Calculated properties

Formula, Symmetry, Case, Functional, Remark, Result
ZrFe2Ge2, No. 139, -, LDA, -, magnetic moment 0.44 μB/atom
Y3Ru4Sb, R-3m, -, BEEF-vdW, -, density of states within about 0.2 eV of the Fermi level 0.557 states/eV per atom
ZnCuRhY3Mg3, No. 190, -, r²SCAN, -, volume 21.4 Å³/atom
SiBiSe3, No. 148, -, GW (G₀W₀@HSE06), -, calculated band gap 1.73 eV
IrCo5Ni, Cmmm, +3% biaxial strain in the (100) plane, GGA-PBEsol, -, "density of states within about 0.4 eV of the Fermi level 1.275 states/eV per atom; spin polarisation near the Fermi level -38.72 %; largest spin moment on one atom 1.728 μB; energy relative to the unstrained cell 16.66 meV/atom; mean in-plane stress, positive in tension 7.583 GPa"
Sn2PtSrGe, No. 107, -, HISS, -, lowest optical phonon at the zone centre (negative if imaginary) 76.71 cm⁻¹
RbCrTeO6, P312, at 5 GPa, GGA-PBEsol, doubtful: the gap is so narrow that the bands may be inverted, electron effective mass 0.80 m_e
AuNiAg2, No. 123, at 4.5 GPa, r²SCAN, "doubtful: the average over energy may be far from the value at the Fermi level itself, and can even change the other way", density of states within about 0.2 eV of the Fermi level 0.563 states/eV per atom
IrLaSbO6, No. 149, -4.5% biaxial strain in the (0001) plane, MS-B86bl, -, magnetic moment 0.11 μB/atom
GdLaH2I4, No. 12, -, PET-OMat-S+D3(BJ) (machine-learned potential), -, formation energy -1.54 eV/atom
RuTiSi, No. 62, -1% uniaxial strain along [010], mBEEF, "doubtful: the average over energy may be far from the value at the Fermi level itself, and can even change the other way", density of states within about 0.4 eV of the Fermi level 0.454 states/eV per atom
Ba2SO, No. 12, P2/m order with 25% unlike pairs, GGA-PBEsol, doubtful: a label or description may not fit the structure that was computed, energy relative to the Pnnm order -25.70 meV/atom
V2Sc, No. 191, -, LDA, -, volume 15.3 Å³/atom
Cd2Ba2AsSbF2, No. 99, -, GGA-PBEsol, -, calculated smallest direct gap 0.537 eV
C2H12Tl2N2, No. 14, -, rVV10, -, volume 10.9 Å³/atom
Mo3TaSe6Te2, No. 8, "+2% uniaxial strain along [100], other dimensions held", HISS, -, calculated band gap 0.00 eV